Relaxed structures from a DFT study of Al on Si's site near the interface of SiO2 on the polar faces of Al0.25Ga0.75N

They can include metastable forms and reference structures, such as a clean host or a free molecule. Learned potentials proposed many of the starting structures, and made any amorphous part.

A periodic cell (Al21Ga59H6N75O73Si32, charge -1), relaxed in r2SCAN:
266
Lattice="11.4786 0 0 -0.4415 11.4701 0 0.8757 -0.6175 24.9292" pbc="T T T"
N 2.329 8.82 0.451
N 4.693 11.045 0.549
N 8.517 7.106 0.596
N 9.423 4.103 0.709
N 3.313 5.693 0.736
N 0.173 6.425 0.717
N 5.442 7.899 0.709
N 6.262 4.86 0.772
N 1.917 0.388 0.869
N 10.39 1.066 0.918
N 7.244 1.862 0.873
N 1.05 3.364 0.862
N 10.766 9.537 0.851
N 4.154 2.673 0.96
N 7.747 10.289 1.139
Ga 4.138 9.288 1.204
Ga 3.792 0.814 1.289
Ga 11.171 4.673 1.345
Ga 8.053 5.353 1.304
Ga 1.937 7.012 1.269
Ga 10.303 7.69 1.266
Ga 7.241 8.521 1.335
Al 1.064 10.042 1.283
Ga 6.833 0.035 1.4
Ga 9.036 2.331 1.411
Ga 2.802 3.947 1.435
Al 5.041 6.15 1.394
Al 9.44 10.795 1.437
Al 0.608 1.615 1.452
Ga 5.934 3.132 1.512
N 10.296 7.701 3.246
N 4.128 9.213 3.225
N 1.126 9.963 3.205
N 3.74 0.835 3.279
N 0.643 1.628 3.321
N 11.187 4.671 3.298
N 8.054 5.409 3.284
N 5.017 6.194 3.298
N 1.99 6.995 3.266
N 7.165 8.418 3.321
N 9.507 10.784 3.346
N 6.757 0.104 3.368
N 8.995 2.374 3.362
N 5.924 3.19 3.427
N 2.823 3.977 3.372
Ga 7.681 10.253 3.825
Ga 1.965 0.311 3.869
Ga 10.348 1.097 3.944
Ga 4.137 2.63 3.946
Ga 1.046 3.414 3.948
Ga 9.412 4.177 3.938
Al 6.331 4.957 3.938
Al 3.275 5.729 3.914
Ga 0.181 6.464 3.884
Ga 8.528 7.195 3.914
Al 5.437 7.966 3.884
Al 2.405 8.745 3.881
Ga 10.808 9.486 3.878
Ga 4.58 11.007 3.937
Ga 7.224 1.862 3.992
N 1.949 0.33 5.826
N 6.333 4.962 5.837
N 3.242 5.743 5.823
N 5.414 8.013 5.803
N 2.416 8.727 5.819
N 10.794 9.497 5.834
N 10.333 1.105 5.886
N 7.205 1.837 5.932
N 4.125 2.636 5.894
N 1.006 3.43 5.887
N 9.456 4.199 5.891
N 0.201 6.435 5.866
N 8.54 7.227 5.875
N 7.635 10.299 5.857
N 4.6 10.995 5.91
Al 1.938 6.973 6.426
Ga 9.432 10.765 6.436
Al 6.782 0.071 6.471
Ga 3.707 0.83 6.486
Ga 0.629 1.61 6.479
Ga 8.995 2.387 6.471
Ga 5.906 3.176 6.499
Ga 2.79 3.947 6.458
Al 11.196 4.684 6.461
Ga 8.092 5.45 6.527
Ga 5.019 6.238 6.512
Ga 10.318 7.73 6.465
Ga 7.189 8.506 6.479
Al 4.148 9.244 6.464
Ga 1.07 10.022 6.46
N 1.938 6.958 8.333
N 6.768 0.101 8.384
N 3.677 0.883 8.447
N 0.659 1.573 8.43
N 8.985 2.38 8.396
N 2.815 3.914 8.4
N 11.191 4.662 8.351
N 10.287 7.766 8.418
N 4.183 9.227 8.383
N 1.079 10.092 8.434
N 9.446 10.762 8.39
N 5.868 3.223 8.459
N 8.041 5.436 8.488
N 5.066 6.241 8.514
N 7.139 8.477 8.464
Al 4.12 2.672 8.948
Ga 0.126 6.46 8.944
Ga 2.387 8.756 8.927
Ga 10.318 1.095 8.976
Ga 7.211 1.902 9.025
Ga 1.038 3.386 9.047
Ga 9.424 4.161 9.029
Ga 3.279 5.68 9.037
Ga 7.665 10.276 8.998
Ga 4.569 11.041 9.027
Al 1.964 0.366 9.06
Al 6.323 4.946 9.143
Ga 8.52 7.241 9.101
Ga 10.787 9.534 9.072
Al 5.432 8.005 9.152
N 4.083 2.728 10.786
N 10.303 1.121 10.887
N 9.435 4.105 10.945
N 0.156 6.492 10.869
N 2.365 8.685 10.868
N 7.696 10.291 10.925
N 1.99 0.394 11.014
N 7.25 1.916 10.985
N 0.992 3.312 11
N 3.202 5.72 11.027
N 8.538 7.249 11.047
N 4.535 11.027 11.024
N 6.31 4.933 11.112
N 10.834 9.58 11.081
Al 1.877 6.953 11.192
N 5.347 8.081 11.153
Ga 6.797 0.111 11.526
Ga 3.803 1.003 11.524
Ga 11.2 4.68 11.53
Ga 9.438 10.83 11.523
Al 0.549 1.541 11.577
Al 9.017 2.368 11.561
Ga 5.814 3.08 11.584
Ga 1.182 10.054 11.589
Ga 2.75 3.892 11.663
Ga 8.159 5.414 11.655
Ga 10.333 7.743 11.741
Ga 7.222 8.542 11.695
Al 3.948 9.341 11.652
Ga 4.969 6.221 11.807
O 5.022 1.963 13.041
O 2.64 9.796 13.103
O 11.701 0.967 13.2
H 2.807 3.792 13.184
O 6.947 -0.053 13.3
O 9.288 2.125 13.255
O 11.386 5.196 13.26
H 10.528 7.869 13.257
O 8.684 5.3 13.374
O 7.516 8.921 13.468
O 4.939 6.074 13.639
O 9.082 11.036 13.778
Si 10.278 1.085 13.975
Si 7.497 10.416 14.056
Si 10.075 5.283 14.181
Si 5.168 2.286 14.645
O 3.189 7.724 14.597
O 6.334 3.446 14.712
Si 2.971 9.316 14.669
O 4.387 10.047 14.873
Si 4.071 6.396 14.959
O 3.712 2.74 15.19
O 10.138 4.018 15.173
O 10.076 6.575 15.194
O 2.951 5.249 15.25
O 10.596 1.481 15.511
O 5.592 1.031 15.562
O 6.897 10.484 15.573
O 1.126 3.244 15.653
Si 2.649 3.771 15.842
O 7.689 5.666 15.838
O 1.884 9.629 15.824
Si 5.346 10.923 15.84
Si 11.039 2.988 15.99
Si 7.06 4.151 15.996
O 4.95 6.654 16.333
Si 8.904 6.701 16.287
O 8.626 8.307 16.526
O 8.096 3.102 16.652
O 10.939 9.63 16.73
O 5.846 4.327 17.062
Si 1.01 9.406 17.192
O 4.824 10.558 17.319
O 2.856 3.817 17.424
Si 9.469 9.401 17.384
O 10.58 3.162 17.545
Si 5.503 5.805 17.638
O 8.646 10.788 17.586
O 9.382 6.207 17.748
O 1.196 7.94 17.876
Si 9.008 3.075 18.001
O 1.446 10.548 18.282
O 6.827 6.335 18.438
O 8.823 1.677 18.749
O 4.325 5.627 18.716
Si 3.06 4.616 18.796
Si 5.357 -0.438 18.866
Si 8.455 0.136 18.855
Si 8.324 5.835 18.939
O 9.774 8.944 18.93
O 8.459 4.21 19.016
O 6.89 -0.029 19.057
O 4.459 0.903 19.067
O 1.777 5.561 19.093
Si 1.43 7.143 19.312
Si 1.72 -0.407 19.826
O 3.371 3.416 19.832
O 4.513 9.773 19.812
O 2.755 7.816 19.962
O 2.119 1.145 20.052
Si 3.603 1.841 20.102
O 9.119 -0.459 20.202
Si 9.873 9.957 20.187
O 8.752 6.504 20.305
O 11.633 7.258 20.269
O 11.229 10.796 20.264
Si 3.355 9.094 20.735
O 2.2 10.226 20.842
Al 10.137 7.135 21.101
O 4.448 1.84 21.474
O 9.622 8.96 21.48
O 5.886 -0.308 22.131
O 3.715 8.628 22.253
Si 5.325 1.108 22.61
O 10.199 6.438 22.707
Si 9.209 9.646 23.036
O 6.268 8.577 23.141
O 1.602 7.304 23.245
O 8.042 10.707 23.173
O 5.362 4.113 23.277
O 11.543 4.192 23.322
O 2.777 4.722 23.348
O 6.527 1.893 23.377
O 10.228 1.855 23.398
O 8.819 4.043 23.397
O 10.618 10.289 23.408
O 1.597 0.889 23.536
O 7.486 6.222 23.462
O 4.762 6.565 23.539
Ga 6.27 10.325 23.503
Si 2.747 8.37 23.556
O 4.173 0.651 23.726
Ga 1.185 5.569 23.681
O 2.072 9.859 23.657
Si 10.244 3.402 23.819
Ga 7.056 3.688 23.753
Si 9.048 6.677 23.79
O 8.894 8.288 23.808
Ga 11.322 0.536 23.892
Si 4.234 5.053 23.862
Si 6.224 7.197 23.867
Si 2.766 -0.063 24.039
H 8.085 1.242 24.777
H 1.948 2.737 24.766
H 11.574 9.004 24.759
H 5.115 2.113 24.876

A periodic cell (Al21Ga59H6N75O73Si32, charge +1), relaxed in r2SCAN:
266
Lattice="11.4786 0 0 -0.4415 11.4701 0 0.8757 -0.6175 24.9292" pbc="T T T"
N 2.293 8.839 0.443
N 8.47 7.188 0.563
N 4.62 11.063 0.599
N 9.385 4.156 0.709
N 3.281 5.721 0.735
N 0.132 6.449 0.703
N 5.411 7.934 0.705
N 6.23 4.9 0.765
N 1.88 0.415 0.871
N 7.217 1.902 0.884
N 1.027 3.397 0.861
N 10.755 9.556 0.864
N 7.773 10.316 0.865
N 10.373 1.134 0.959
N 4.123 2.696 0.96
Ga 4.082 9.296 1.218
Ga 3.742 0.847 1.318
Ga 11.144 4.702 1.337
Ga 8.021 5.41 1.282
Ga 1.896 7.034 1.256
Ga 10.276 7.71 1.254
Ga 7.202 8.514 1.339
Al 1.05 10.062 1.285
Ga 6.79 0.081 1.362
Ga 9.007 2.391 1.419
Ga 2.777 3.979 1.436
Al 5.006 6.181 1.391
Al 9.482 10.848 1.435
Al 0.597 1.658 1.465
Ga 5.902 3.172 1.504
N 10.271 7.726 3.239
N 4.102 9.231 3.232
N 1.1 9.99 3.209
N 6.773 0.092 3.318
N 3.725 0.859 3.295
N 0.626 1.648 3.334
N 11.167 4.696 3.296
N 8.03 5.451 3.272
N 5.002 6.224 3.294
N 1.965 7.019 3.26
N 7.153 8.491 3.289
N 9.443 10.798 3.32
N 8.973 2.407 3.37
N 5.906 3.21 3.421
N 2.805 4.002 3.373
Ga 1.951 0.33 3.883
Ga 10.325 1.123 3.936
Ga 9.392 4.214 3.934
Al 6.313 4.981 3.933
Al 3.256 5.757 3.912
Ga 0.163 6.488 3.881
Ga 8.511 7.228 3.907
Al 5.417 7.994 3.88
Al 2.379 8.764 3.886
Ga 10.783 9.506 3.869
Ga 7.661 10.278 3.927
Ga 4.57 11.023 3.924
Ga 7.206 1.878 3.975
Ga 4.119 2.659 3.951
Ga 1.028 3.442 3.951
N 1.94 0.35 5.834
N 6.324 4.981 5.833
N 3.231 5.767 5.821
N 5.413 8.035 5.796
N 2.403 8.748 5.821
N 10.777 9.523 5.825
N 10.321 1.119 5.878
N 7.193 1.847 5.917
N 4.116 2.658 5.895
N 0.996 3.453 5.889
N 9.444 4.222 5.889
N 0.187 6.461 5.864
N 8.525 7.254 5.868
N 7.627 10.318 5.891
N 4.599 11.017 5.896
Al 1.928 6.994 6.428
Al 6.766 0.094 6.491
Ga 3.703 0.85 6.484
Ga 0.62 1.631 6.478
Ga 8.983 2.405 6.463
Ga 5.898 3.195 6.495
Ga 2.785 3.969 6.457
Al 11.187 4.708 6.459
Ga 8.08 5.471 6.523
Ga 5.009 6.257 6.51
Ga 10.306 7.753 6.464
Ga 7.174 8.515 6.504
Al 4.141 9.265 6.461
Ga 1.059 10.041 6.463
Ga 9.434 10.787 6.458
N 1.933 6.973 8.337
N 6.769 0.116 8.391
N 3.679 0.898 8.443
N 0.656 1.589 8.427
N 8.985 2.394 8.388
N 2.815 3.931 8.4
N 11.189 4.682 8.352
N 10.284 7.787 8.422
N 4.183 9.243 8.378
N 1.072 10.107 8.435
N 9.447 10.778 8.4
N 5.871 3.236 8.455
N 8.042 5.455 8.482
N 5.064 6.257 8.511
N 7.139 8.493 8.476
Al 4.123 2.685 8.947
Ga 0.127 6.478 8.946
Ga 2.387 8.773 8.93
Ga 10.318 1.111 8.986
Ga 7.214 1.917 9.031
Ga 1.04 3.4 9.036
Ga 9.422 4.176 9.025
Ga 3.279 5.697 9.037
Ga 7.667 10.293 9.015
Ga 4.567 11.054 9.036
Al 1.968 0.381 9.06
Al 6.324 4.961 9.14
Ga 8.521 7.252 9.106
Ga 10.79 9.552 9.092
Al 5.425 8.019 9.162
N 4.088 2.748 10.789
N 10.309 1.13 10.89
N 9.447 4.114 10.942
N 0.153 6.514 10.879
N 2.369 8.701 10.866
N 7.706 10.303 10.932
N 2.005 0.409 11.01
N 7.266 1.927 10.982
N 0.995 3.325 10.988
N 3.205 5.735 11.03
N 4.544 11.038 11.021
N 6.326 4.944 11.105
N 8.54 7.261 11.054
N 10.841 9.598 11.106
Al 1.881 6.973 11.206
N 5.351 8.091 11.156
Ga 6.799 0.125 11.534
Ga 3.82 1.016 11.534
Ga 11.209 4.69 11.527
Al 0.561 1.55 11.571
Al 9.027 2.376 11.575
Ga 5.832 3.093 11.586
Ga 2.756 3.91 11.645
Ga 1.202 10.075 11.605
Ga 9.437 10.848 11.579
Ga 8.16 5.424 11.666
Ga 10.33 7.758 11.739
Ga 7.218 8.558 11.701
Al 3.954 9.354 11.668
Ga 4.98 6.231 11.813
O 5.086 1.953 13.013
O 2.699 9.79 13.099
O 11.728 0.961 13.185
H 2.757 3.789 13.175
O 6.968 -0.053 13.3
O 9.326 2.142 13.263
O 11.43 5.17 13.259
H 10.491 7.872 13.273
O 8.75 5.269 13.365
O 7.547 8.927 13.464
O 4.987 6.028 13.629
O 9.108 11.046 13.737
Si 10.316 1.093 13.976
Si 7.519 10.42 14.06
Si 10.133 5.25 14.203
Si 5.231 2.27 14.626
O 3.273 7.71 14.581
O 6.426 3.396 14.718
Si 3.026 9.299 14.671
O 4.434 10.033 14.9
Si 4.136 6.373 14.961
O 3.752 2.744 15.08
O 10.202 3.998 15.205
O 2.994 5.244 15.249
O 10.137 6.56 15.184
O 10.653 1.463 15.507
O 5.61 1.019 15.559
O 6.94 10.492 15.576
O 1.187 3.235 15.69
Si 2.721 3.749 15.819
O 7.803 5.578 15.841
O 1.896 9.602 15.773
Si 5.387 10.919 15.865
Si 11.103 2.956 16.025
Si 7.159 4.067 16.024
O 5.045 6.607 16.316
Si 8.974 6.661 16.309
O 8.669 8.256 16.528
O 8.166 2.996 16.698
O 10.941 9.65 16.657
O 5.941 4.281 17.07
Si 1.005 9.423 17.139
O 3.06 3.73 17.376
Si 9.504 9.377 17.383
O 4.884 10.574 17.351
O 10.643 3.091 17.576
Si 5.617 5.771 17.628
O 8.635 10.729 17.626
O 9.486 6.153 17.753
O 1.183 7.964 17.844
Si 9.079 2.967 18.058
O 1.475 10.575 18.198
O 6.946 6.293 18.423
Si 3.173 4.598 18.718
O 4.442 5.605 18.711
O 8.929 1.583 18.847
O 1.882 5.556 18.85
Si 5.395 -0.409 18.896
O 9.893 8.899 18.882
Si 8.504 0.039 18.95
O 8.538 4.147 19.029
Si 8.434 5.775 18.951
O 6.923 -0.023 19.134
O 4.518 0.949 19.078
Si 1.488 7.092 19.211
Si 1.69 -0.372 19.732
O 3.382 3.45 19.823
O 4.485 9.818 19.837
O 2.776 7.798 19.91
O 2.134 1.164 19.974
Si 3.597 1.87 20.06
O 11.18 10.932 20.105
O 11.742 6.964 20.227
Si 9.977 9.853 20.215
O 8.862 6.429 20.327
O 8.663 10.789 20.27
Si 3.296 9.108 20.689
O 2.104 10.201 20.772
Al 10.262 7.106 21.114
O 10.134 8.826 21.41
O 4.354 1.89 21.488
O 5.858 -0.224 22.099
O 3.64 8.671 22.231
Si 5.246 1.172 22.591
O 10.214 6.414 22.764
O 1.553 7.317 23.243
O 6.141 8.629 23.174
O 5.319 4.149 23.261
O 11.533 4.155 23.32
O 10.151 1.87 23.438
O 6.431 1.968 23.375
O 8.785 4.069 23.383
O 2.722 4.736 23.365
O 7.422 6.227 23.45
O 1.55 0.891 23.517
O 4.713 6.582 23.533
Si 2.689 8.389 23.532
Ga 6.032 10.365 23.548
O 8.216 -0.567 23.583
Ga 1.115 5.587 23.649
O 8.712 8.315 23.587
O 4.138 0.635 23.72
Ga 7.025 3.777 23.738
Si 8.994 6.732 23.733
O 1.995 9.87 23.67
O 10.357 10.332 23.705
Si 10.202 3.428 23.814
Ga 11.289 0.585 23.892
Si 4.178 5.076 23.862
Si 6.171 7.225 23.852
Si 2.717 -0.055 24.038
Si 8.867 9.839 24.015
H 8.076 1.26 24.787
H 1.925 2.778 24.764
H 11.574 9.018 24.771
H 5.086 2.128 24.876

A periodic cell (Al21Ga59H6N75O73Si32, charge -1), relaxed in r2SCAN:
266
Lattice="11.4786 0 0 -0.4415 11.4701 0 0.8757 -0.6175 24.9292" pbc="T T T"
N 2.292 8.848 0.445
N 8.468 7.185 0.57
N 4.618 11.07 0.595
N 9.381 4.159 0.708
N 3.274 5.731 0.738
N 0.126 6.457 0.702
N 5.412 7.94 0.706
N 6.224 4.903 0.766
N 1.876 0.424 0.871
N 7.215 1.909 0.884
N 1.025 3.405 0.859
N 10.755 9.562 0.865
N 7.77 10.329 0.871
N 10.373 1.147 0.961
N 4.123 2.707 0.966
Ga 4.082 9.304 1.212
Ga 3.741 0.856 1.311
Ga 11.138 4.71 1.332
Ga 8.014 5.411 1.279
Ga 1.89 7.042 1.251
Ga 10.271 7.716 1.255
Ga 7.204 8.523 1.331
Al 1.05 10.071 1.283
Ga 6.786 0.089 1.359
Ga 9.004 2.397 1.42
Ga 2.775 3.988 1.433
Al 5.003 6.185 1.386
Al 9.481 10.861 1.43
Al 0.592 1.667 1.468
Ga 5.901 3.178 1.507
N 10.269 7.733 3.238
N 4.101 9.237 3.23
N 1.1 9.997 3.207
N 6.77 0.1 3.316
N 3.724 0.866 3.292
N 0.628 1.657 3.334
N 11.164 4.701 3.291
N 8.027 5.457 3.27
N 4.999 6.231 3.292
N 1.962 7.026 3.258
N 7.151 8.497 3.286
N 9.443 10.805 3.316
N 8.969 2.414 3.368
N 5.904 3.217 3.424
N 2.802 4.01 3.371
Ga 1.949 0.339 3.881
Ga 10.323 1.132 3.931
Ga 4.117 2.665 3.949
Ga 9.389 4.221 3.933
Al 6.311 4.987 3.931
Al 3.253 5.764 3.909
Ga 0.159 6.492 3.879
Ga 8.508 7.234 3.905
Al 5.417 8.001 3.876
Al 2.377 8.771 3.883
Ga 10.78 9.514 3.867
Ga 7.66 10.286 3.921
Ga 4.569 11.03 3.921
Ga 7.205 1.884 3.976
Ga 1.025 3.45 3.951
N 1.94 0.353 5.831
N 6.323 4.987 5.83
N 3.231 5.77 5.817
N 5.412 8.039 5.792
N 2.404 8.752 5.816
N 10.778 9.527 5.82
N 10.322 1.124 5.871
N 7.191 1.852 5.915
N 4.114 2.662 5.893
N 0.994 3.458 5.886
N 9.443 4.227 5.884
N 0.186 6.463 5.859
N 8.523 7.259 5.863
N 7.625 10.323 5.885
N 4.599 11.02 5.893
Al 1.927 6.997 6.425
Al 6.767 0.099 6.489
Ga 3.701 0.853 6.483
Ga 0.619 1.635 6.476
Ga 8.984 2.41 6.46
Ga 5.898 3.2 6.495
Ga 2.781 3.973 6.459
Al 11.184 4.711 6.46
Ga 8.08 5.476 6.524
Ga 5.009 6.26 6.509
Ga 10.305 7.757 6.463
Ga 7.176 8.52 6.502
Al 4.14 9.268 6.457
Ga 1.058 10.044 6.46
Ga 9.434 10.793 6.453
N 11.19 4.682 8.346
N 1.935 6.974 8.327
N 6.767 0.119 8.387
N 3.68 0.899 8.44
N 0.658 1.59 8.423
N 8.985 2.396 8.382
N 2.816 3.933 8.397
N 10.284 7.786 8.413
N 4.183 9.244 8.374
N 1.074 10.108 8.43
N 9.447 10.78 8.392
N 5.872 3.24 8.452
N 8.042 5.456 8.48
N 5.065 6.259 8.508
N 7.138 8.494 8.47
Al 4.123 2.689 8.947
Ga 0.124 6.478 8.947
Ga 2.385 8.771 8.924
Ga 10.317 1.114 8.979
Ga 7.216 1.921 9.028
Ga 1.038 3.404 9.042
Ga 9.424 4.177 9.027
Ga 3.278 5.699 9.039
Ga 7.667 10.295 9.009
Ga 4.568 11.056 9.034
Al 1.967 0.382 9.055
Al 6.327 4.964 9.143
Ga 8.522 7.254 9.109
Ga 10.785 9.551 9.084
Al 5.428 8.021 9.158
N 4.096 2.742 10.782
N 10.313 1.129 10.883
N 9.446 4.112 10.939
N 0.16 6.504 10.869
N 2.37 8.696 10.859
N 7.706 10.302 10.926
N 2.007 0.402 11.005
N 7.268 1.927 10.978
N 1.002 3.321 10.988
N 3.209 5.735 11.026
N 8.546 7.257 11.049
N 4.546 11.034 11.021
N 6.328 4.945 11.106
N 10.839 9.591 11.085
Al 1.88 6.965 11.201
N 5.352 8.09 11.151
Ga 6.807 0.124 11.53
Ga 3.823 1.016 11.521
Ga 11.21 4.687 11.53
Al 0.563 1.55 11.565
Al 9.034 2.376 11.565
Ga 5.833 3.093 11.58
Ga 1.192 10.065 11.581
Ga 9.445 10.843 11.554
Ga 2.758 3.904 11.661
Ga 8.177 5.421 11.67
Ga 7.228 8.552 11.691
Al 3.954 9.348 11.665
Ga 4.982 6.227 11.811
Ga 10.338 7.752 11.754
O 5.092 1.957 13.015
O 2.704 9.759 13.102
O 11.729 0.957 13.179
H 2.809 3.794 13.178
O 6.972 -0.057 13.297
O 9.321 2.126 13.254
O 11.437 5.178 13.259
H 10.54 7.868 13.268
O 8.749 5.293 13.372
O 7.542 8.918 13.458
O 4.985 6.046 13.634
O 9.11 11.035 13.739
Si 10.316 1.083 13.968
Si 7.522 10.41 14.051
Si 10.132 5.258 14.197
Si 5.238 2.269 14.627
O 3.274 7.704 14.634
O 6.425 3.403 14.723
Si 3.024 9.293 14.682
O 4.427 10.042 14.9
Si 4.146 6.365 14.979
O 3.76 2.721 15.099
O 10.202 3.982 15.178
O 10.15 6.543 15.21
O 3.012 5.228 15.262
O 10.657 1.454 15.499
O 5.634 1.019 15.556
O 6.94 10.477 15.569
O 1.192 3.227 15.684
Si 2.728 3.733 15.823
O 1.894 9.61 15.783
O 7.806 5.572 15.866
Si 5.393 10.918 15.861
Si 11.101 2.954 16.007
Si 7.167 4.063 16.03
O 5.06 6.587 16.333
Si 8.99 6.645 16.326
O 8.67 8.241 16.542
O 8.173 2.982 16.688
O 10.937 9.643 16.658
O 5.951 4.26 17.084
Si 0.998 9.415 17.149
O 4.885 10.575 17.345
O 3.059 3.708 17.381
Si 9.501 9.366 17.39
O 10.648 3.087 17.561
Si 5.629 5.748 17.648
O 8.626 10.718 17.618
O 9.493 6.141 17.773
O 1.181 7.959 17.849
Si 9.085 2.963 18.049
O 1.459 10.576 18.206
O 6.949 6.274 18.448
Si 3.165 4.586 18.72
O 4.449 5.574 18.723
O 8.939 1.574 18.831
O 1.883 5.546 18.837
Si 5.391 -0.414 18.894
Si 8.502 0.035 18.942
O 9.892 8.904 18.889
O 8.543 4.131 19.029
Si 8.446 5.766 18.975
O 6.918 -0.014 19.122
O 4.509 0.941 19.078
Si 1.475 7.075 19.223
Si 1.677 -0.39 19.749
O 3.36 3.434 19.827
O 4.479 9.805 19.819
O 2.791 7.774 19.892
O 2.141 1.14 20.011
Si 3.6 1.86 20.078
O 11.169 10.927 20.123
O 11.746 6.962 20.24
Si 9.961 9.843 20.238
O 8.868 6.411 20.35
O 8.65 10.793 20.262
Si 3.297 9.084 20.675
O 2.095 10.166 20.767
Al 10.267 7.125 21.112
O 10.072 8.828 21.428
O 4.388 1.904 21.486
O 5.791 -0.252 22.108
O 3.64 8.644 22.216
Si 5.266 1.173 22.604
O 10.226 6.425 22.777
O 6.141 8.631 23.172
O 5.3 4.145 23.281
O 11.529 4.156 23.326
O 1.537 7.342 23.259
O 6.467 1.942 23.384
O 10.149 1.873 23.432
O 8.772 4.07 23.396
O 2.71 4.771 23.365
O 7.421 6.23 23.448
O 1.542 0.893 23.512
O 4.708 6.597 23.546
Si 2.694 8.396 23.526
Ga 6.038 10.371 23.528
O 8.224 -0.57 23.574
Ga 1.092 5.607 23.642
O 8.701 8.31 23.629
O 4.126 0.696 23.738
Ga 7.005 3.738 23.733
Si 8.995 6.73 23.733
O 2.031 9.89 23.66
O 10.363 10.33 23.726
Si 10.194 3.43 23.813
Ga 11.282 0.588 23.902
Si 4.173 5.088 23.858
Si 6.174 7.229 23.85
Si 2.723 -0.033 24.037
Si 8.872 9.839 24.017
H 8.06 1.27 24.786
H 1.921 2.784 24.762
H 11.572 9.024 24.772
H 5.088 2.14 24.882
